DFT results

ordered WS0.25Se1.75 (space group Cm), +3% strain applied along the [100] axis by PBE+D3(BJ) -> calculated VBM–CBM gap 0.99 eV
β-Ge3N4 by RPBE+D3 -> calculated VBM–CBM gap 1.95 eV
ordered Zr0.5Ti0.5NbN2 (space group R3m), -1% equibiaxial strain in (0001) by GGA-PBEsol -> calculated VBM–CBM gap 0.00 eV
tolbachite (CuCl2) (space group C2/m) by PBE+D4 (remark: doubtful: so small a gap may close between the k-points) -> calculated VBM–CBM gap 0.07 eV